At the r2SCAN+rVV10 level, the reaction AlMe3 → AlMe2* + Me* (dissociative adsorption) on bare α-Al2O3(0001) (cell area 1.37 nm²) (remark: the path is probably at a poor site) shows a d_Al–O (newly formed bond, final state) of 1.91 angstrom and a d_C–Al (newly formed bond, final state) of 1.96 angstrom.
According to r2SCAN+rVV10, the reaction O-SiMe3* + AlMe2(OiPr) → O-AlMe(OiPr)* + SiMe4 (inhibitor's displacement; following O-H* + SiMe3(NMe2) → O-SiMe3* + HNMe2; the grafted Si is bonded to one O of the surface) on low-cristobalite SiO₂(101) with 4.9 single silanol groups per square nanometre (1.63 nm² supercell) has a d_Al-O (new bond, final state) of 1.71 angstrom.